Q: What does r²SCAN+rVV10 in VASP give for the ethanethiol/Ni(100) adsorption system with a bare substrate surface (coverage 1.04 per nm², intact) (remark: this method missed its lab check; at best metastable, as a reacted form is lower in r2SCAN+rVV10)?
A: The Ead (negative values indicate attraction to the surface) is -1.82 eV.

Task: estimate the HSE06 on r²SCAN geometries result for an O atom (of a hydroxyl; neighbours Ga at 1.91 Å (which has 5 O), Ga at 1.95 Å (5 O); H at 0.980 Å; 0.98 Å from the defect) at interstitial H (charge -1; as a hydroxyl; nearest metals Ga at 2.4 Å, Ga at 2.6 Å, Zn at 2.7 Å, Ga at 2.8 Å and In at 3.0 Å) in In-Ga-Zn oxide (amorphous, 1:4:1 metal atomic ratio) (remark: such values missed their lab check; a learned potential made the glass; it may ionize in a larger cell; metals trap two of the electrons, and in HSE06 such forms are almost never as stable as charge +1).
Answer: ¹⁷O NMR quadrupolar coupling parameter C_Q 7.54 MHz and electric-field-gradient (EFG) asymmetry η 0.56

Q: What does PBEsol ΔSCF on r²SCAN+rVV10 geometries give for an O atom (bonded to C, and to Hf of the surface) of intact adsorbed Mo(CO)6 on a-HfO2 (6.7 F/nm²) (coverage 0.84 per nm²) (remark: not checked against measurements; one small patch, and a learned potential made the glass; the surface is metastable, as it has a lower form)?
A: The core-level O 1s binding-energy shift relative to O bonded to C in gaseous hexacarbonylmolybdenum is -0.06 eV.

Task: estimate the PBEsol result for Na/InP(110) (single adatom, bare surface) (remark: the same calculation in r2SCAN+rVV10 missed its lab check on metal adatoms).
Answer: Eb of the adatom relative to the free atom (negative = bound) -1.584 eV